isolated neutral Mn–Se atom pair, lowest electronic state found, head-on collision, by centre-of-mass energy by scalar-relativistic Hartree-Fock (remark: not checked against measurements) => classical turning point at 1 eV 1.903 Å, classical turning point at 3 eV 1.791 Å, classical turning point at 10 eV 1.571 Å, classical turning point at 30 eV 1.314 Å, classical turning point at 100 eV 1.030 Å, classical turning point at 300 eV 0.793 Å
HfO2 on Ge(001), Hf atom (bonded to 6 O at 2.01 to 2.34 Å; 5.9 Å into the amorphous HfO2 from the interface) in a stack by HSE06 ΔSCF (remark: atoms' shifts narrowly missed their lab check; one small model of the interface; the frozen core made Hf's shifts 21% too large in test molecules) => Hf 4f chemical shift from the average binding energy in the bulk-like region of the amorphous HfO2 0.29 eV
amorphous gallium-zinc oxide (1:5 Ga:Zn), H atom (neighbours Zn at 1.71 Å (which has 3 O), Zn at 1.72 Å (3 O); nearest O at 2.60 and 2.62 Å) at an O vacancy holding one H (charge 0; as H on metal; the missing O was bonded to 1 Ga and 3 Zn; nearest metals Ga at 1.7 Å, Zn at 2.0 Å, Zn at 2.0 Å, Zn at 2.2 Å and Zn at 3.1 Å) by HSE06 on r2SCAN geometries (remark: a learned potential made the glass; this form is never the stable one in HSE06) => atomic s spin population ρs in the PAW sphere 0.020 electrons
gas-phase abstraction MoH2Cp2 + Cl → MoHCp2 + HCl by ωB97X-D3(BJ) => d(Mo-H) for the reacting bond of reactant 1 1.67 Å, Mo–H Mayer bond order in the first reactant (reacting bond) 0.84, Hirshfeld charge of Mo in the first reactant 0.35 e
the gas-phase ion-pair formation e⁻ + 4-FC6H4NH2 → C6H5FN⁺ (SMILES [NH]c1ccc(F)cc1) + H⁻ + e⁻, parent molecule: 4-fluoroaniline by B2GP-PLYP-D3(BJ)//ωB97X-D3(BJ) (remark: not checked against measurements) => thermochemical threshold at 0 K 11.12 eV
amorphous Si3N4 with 4.3×10¹⁴ cm⁻² NH2 and 4.3×10¹⁴ cm⁻² NH, reaction [CHO2]* + Hf(NMe2)4 → NMe2* + [CHO2]Hf(NMe2)3 (Hf(NMe2)4 = tetrakis(dimethylamido)hafnium) at a full inhibitor layer of HCOOH (bound by HCOOH + NH2* → CHO2* + NH3; 4.3 per nm²), 1.16 nm² cell by optB88-vdW//r2SCAN+rVV10 (remark: not checked against measurements; an unconfirmed saddle; its edge-sharing tetrahedra may be unusually reactive; one patch of a glass that a learned potential made; other bonds change too; the slab has a lower form) => ETS relative to the separated reactants -0.44 eV, Ea from the adsorbed state 0.79 eV
ordered Ga0.125Al0.875N [Cm, monoclinic], boron replacing aluminum (B_Al), an ordered alloy, on the 4b site with 4 N neighbours at a mean 1.89 Å, with the pure elements as reservoirs by HSE06 (remark: not checked against measurements) => formation energy ΔEf with the Fermi level at the center of the bandgap 2.42 eV, stable charge state q at midgap EF 0.00 e, formation energy at the VBM for charge state +2 2.35 eV, formation energy at the VBM for charge state 0 2.42 eV
amorphous mixed oxide of indium, gallium and zinc in the atomic proportions 5:1:6, O atom (bonded to 2 In and 2 Zn at 1.92 to 2.25 Å), defect-free, quenched sample 1 by HSE06 on r2SCAN geometries (remark: such values missed their lab check; a learned potential made the glass; the sign means little, as η is near 1) => ¹⁷O C_Q 1.96 MHz
C [Fd-3m], Be on C's site, net spin 2 μB at charge 0 and 1 μB at charge -1 by DD-r2SCAN + one-dimensional multiphonon theory with HSE06 coupling (remark: the spin is unsure; the carrier changes its orbital on the way; from an extrapolated curve; other routes probably dominate; such values missed their lab check badly, and real capture can be far faster) => direct multiphonon-emission cross section for valence-band hole capture at room temperature, q = -1 4.6e-16 cm²
clean (0001) surface of cobalt, C atom (in C3H7ClSi; bonded to 2 H, C and Si) of reacted Si(nPr)Cl3 (split into C3H7ClSi (on Co) and 2 × Cl (on Co)), coverage 1.19 per nm² by r2SCAN ΔSCF on r2SCAN+rVV10 geometries (remark: its lab check passed, but had no case like this; other products may be lower) => Fermi-referenced C 1s XPS binding energy calibrated to a single measured peak 283.87 eV
gas-phase reaction Cu(hfac)(vtms) → Cu(vtms) + hfac, hfac: hexafluoroacetylacetonate, vtms: vinyltrimethylsilane, SiC5H12 by a collision-limit estimate on ωB97M(2)//PBE0-D3(BJ) with Lindemann falloff (remark: not checked against measurements) => log10(k_max / s⁻¹) at 300 °C in 100 Pa N2, with k_max an upper bound on the rate constant -25.5
[NbOCl(OH)2(H2O)2] = [NbOCl(OH)3(H2O)]⁻ + H⁺ in aqueous solution by ωB97M-V/SMD//B3LYP-D4 with no outer waters and a literature proton hydration energy (remark: this method missed its lab check; the method's mean absolute error on like measurements is 4.1 log units) => pK_a at 25 °C 2.8, ΔrG° at 25 °C 15.8 kJ mol⁻¹
wolfram by r2SCAN + SOC (remark: not checked against measurements) => SF, summed over both spins 29.8 Å⁻², vF (Fermi-surface average) 9.69 ×10⁵ m/s, Fermi-level DOS per atom 0.340 states/(eV atom)
amorphous InGaZnO4, O atom (bonded to 2 In and 1 Ga; 3.40 Å from the defect) at interstitial H (charge +1; as a hydroxyl; nearest metals Ga at 2.4 Å, Zn at 2.5 Å, In at 2.7 Å, Ga at 2.8 Å and In at 3.1 Å) by LAK on r2SCAN geometries (remark: such values missed their lab check; a learned potential made the glass) => ¹⁷O C_Q 4.85 MHz
monoclinic ZrO2(-111), hydroxylated (4.5 bridging OH per nm²), reaction O-H* + Ru(EtCp)2 → O-Ru(EtCp)* + EtCpH (Ru(EtCp)2 = bis(ethylcyclopentadienyl)ruthenium) at a full inhibitor layer of trimethoxy(propyl)silane (bound by Si(nPr)(OMe)3 + H* → SiC5H13O2* + CH4O; 2.3 per nm²), less one molecule per cell,, 1.33 nm² cell by ωB97M-V//r2SCAN+rVV10 (remark: not checked against measurements) => ETS relative to the separated reactants 1.96 eV, Ea from the adsorbed state 3.35 eV, ΔETS, inhibited minus uninhibited surface, each at its best site 0.95 eV, ΔEr for forming the adsorbed products from the non-interacting reactants 1.38 eV, reaction energy from the separated reactants to the separated products 1.10 eV
P4mm PbTiO3(001) slab between two RuO2-terminated SrRuO3(001) electrodes held at the same potential, 17 cation planes thick, ending in PbO, cubic perovskite SrRuO3 strained to fit the film, abrupt single-domain model, with Ba in place of all the outermost cations at its top interface, polarized away from the top interface, at the interface that the polarization points toward by r2SCAN+rVV10 (remark: not checked against measurements) => film–electrode spacing, measured from the outermost cations to the first electrode plane 1.76 Å, buckling of the interfacial electrode plane 0.10 Å, Bader charge summed over the near half of the electrode, per interface area -2.62 e/nm², mean Bader charge q_Bader of the film's outermost O -1.17 e, z(outermost O) − z(outermost cations) in the film (z pointing outward) -0.27 Å
the gas-phase dissociative electron attachment e⁻ + GeF(NH2)3 → Ge(NH2)3 + F⁻ by PBE0-D3(BJ)//ωB97X-D3(BJ) (remark: not checked against measurements) => thermochemical threshold at 0 K 2.21 eV
amorphous mixed oxide of indium, gallium and zinc in the atomic proportions 1:1:2, O atom (bonded to 1 Ga and 3 Zn at 1.95 to 2.01 Å), defect-free, quenched sample 1 by LAK on r2SCAN geometries (remark: such values missed their lab check; a learned potential made the glass) => ¹⁷O C_Q 2.35 MHz
amorphous gallium-zinc oxide (5:1 Ga:Zn), O atom (neighbours Ga at 1.82 Å (which has 3 O), Ga at 1.91 Å (5 O), Zn at 1.97 Å (5 O); 2.67 Å from the defect) at an O vacancy holding one H (charge 0; as H on metal; the missing O was bonded to 2 Ga and 1 Zn; nearest metals Ga at 1.7 Å, Ga at 1.8 Å, Zn at 2.4 Å, Ga at 2.9 Å and Ga at 3.1 Å) by LAK on r2SCAN geometries (remark: not checked against measurements; a learned potential made the glass; this form is never the stable one in HSE06) => ¹⁷O isotropic hyperfine coupling constant -30.2 MHz, smallest-magnitude principal value of the ¹⁷O hyperfine tensor -18.0 MHz, ¹⁷O hyperfine principal value (intermediate in magnitude) -18.4 MHz, ¹⁷O hyperfine principal value (largest in magnitude) -54.2 MHz
amorphous mixed oxide of indium, gallium and zinc in the atomic proportions 2:1:2, O atom (of a hydroxyl; neighbours Ga at 1.88 Å (which has 4 O), Zn at 2.03 Å (4 O), Zn at 2.14 Å (6 O); H at 1.020 Å; 1.02 Å from the defect) at interstitial H (charge +1; as a hydroxyl; nearest metals Ga at 2.3 Å, Ga at 2.3 Å, Zn at 2.7 Å, In at 2.8 Å and Zn at 3.0 Å) by HSE06 ΔSCF on r2SCAN geometries (remark: a learned potential made the glass; without the cell's charged background, about 0.2 eV higher per unit of positive charge) => O 1s chemical shift in binding energy, referenced to the average of all O sites in the defect-free film 1.50 eV
Pd2Al [Pnma, orthorhombic] by rev-vdW-DF2 (remark: not checked against measurements; counts from a falsely ferromagnetic state of an element) => harmonic formation free energy at 200 °C -0.823 eV atom⁻¹, harmonic formation free energy at 300 °C -0.822 eV atom⁻¹, harmonic formation free energy at 400 °C -0.822 eV atom⁻¹
wurtzite GaN with Sr on 4.17% of the cation sites and Ti on 4.17% of the cation sites, stress-free, one quasi-random Ga44Sr2Ti2N48 cell by HSE06 (remark: not checked against measurements) => static dielectric tensor component ε11 = ε22 at constant strain (3 ∥ c) 9.89, static dielectric tensor component ε33 at fixed strain 11.19
aqueous [MoO2(C4H4O5)(H2O)2], distorted octahedral, singlet, ligand bound by 1 alcohol O and 1 carboxyl O, protonated at carboxyl O; ligand, in any protonation state: L-malate by B3LYP-D4/C-PCM with no outer waters => oxygen–hydrogen bond length for the most positive hydrogen 0.974 Å, E_ZPE 381.9 kJ mol⁻¹, ligancy of Mo 6
an isolated pair of neutral Cr and Te atoms, lowest electronic state found by scalar-relativistic r2SCAN => energy of the highest occupied orbital at an internuclear distance of 1.3 Å -4.93 eV, energy of the highest occupied orbital at an internuclear distance of 1.4 Å -4.66 eV, energy of the highest occupied orbital at an internuclear distance of 1.5 Å -4.44 eV, energy of the highest occupied orbital at an internuclear distance of 1.6 Å -4.28 eV, energy of the highest occupied orbital at an internuclear distance of 1.8 Å -4.24 eV, energy of the highest occupied orbital at an internuclear distance of 2 Å -4.37 eV